formula, space group, case, functional, remark, ω_max(Γ) [cm^-1]
CdCl2, -, nanosheet, PET-MAD-S 1.6 (machine-learned potential), without LO-TO splitting, 228
Ga3AsSb2, Imm2, -2.4% uniaxial strain along [100], PET-OMAD-S (machine-learned potential), without LO-TO splitting, 247